Task: estimate the SevenNet-0 (machine-learned potential) result for ScGaAl2N4 [#12].
Answer: energy of formation -1.1 eV/atom

Q: What does hybrid DFT (HSE06) give for CoNi5Te8 [F-43m] (remark: doubtful: it includes the strain energy of another functional's geometry)?
A: The energy of formation is -0.2 eV/atom.

Task: estimate the hybrid DFT (HSE06) result for WRe4Al [#216].
Answer: volume 16 Å³/atom

Q: What does PET-OMat-S (machine-learned potential) give for TaTiCo3Cu [#160] (remark: without LO-TO splitting)?
A: The top optical phonon is 388 cm-1.